Calculated properties

amorphous La2Si2O7, reaction La-O + NH3 → La-NH2 + H-O of one molecule with one La-O bond, at one 2.68 Å bond picked as typical, with the attacked La bonded to 7 O, and the leaving O to 1 Si and 3 La at angles of 88°, 102° and 105° to the bond, in the product by r2SCAN+rVV10 (remark: a learned potential made the glass; other bonds change too) → Bader effective charge of the La being attacked 2.19 e, Bader charge of the leaving oxygen -1.52 e, atoms-in-molecules (AIM) net charge of the molecule's nitrogen -1.39 e, AIM charge on the hydrogen atom being transferred 0.67 e